[r2SCAN] Ti2CGe MAX phase in P63/mmc, +2% uniaxial strain parallel to [0001]: cell volume per atom = 13 Å3/atom
[PBEsol] GeNiSi in F-43m: cell volume per atom = 14 Å3/atom